Calculated properties

r2SCAN+SOC predicts that AlBiGaSb in I212121 has an energy relative to the composition-weighted average of Ga2SbBi and Al2SbBi in their P-4m2 forms of 4.911 meV per atom.